First-principles data

Task: estimate the r2SCAN+rVV10 result for a gain peak (mostly the umbrella of CH3 bonded to Si) in the infrared difference spectrum (after less before, reacting groups only, field normal to the surface, 20 cm-1 line width) of the step Si-H* + SiMe3(NMe2) → Si-SiMe3* + HNMe2 on H–Si(111) (one Si–H bond per surface Si) (supercell cross-section 1.2 nm²) (remark: the product may have lower forms).
Answer: ν̃_harm 1267 cm-1

Q: What does r2SCAN+rVV10 give for the band of the bend of OH bonded to Si (mixed with the Si-O stretch of OH bonded to Si; 2 modes per cell) at the reacting site before the step O-HfCl3* + NH3 → O-HfCl2(NH2)* + HCl (earlier: HfCl4 binds at O-H and loses Cl as HCl) on α-cristobalite SiO$_{2}$(101) with a single-silanol density of 4.9 nm⁻² (supercell cross-section 1.6 nm²) (remark: such values missed their lab check in r2SCAN+rVV10)?
A: The intensity-weighted average harmonic wavenumber is 906 cm-1 and the harmonic wavenumber after deuteration (H → D) is 722 cm-1.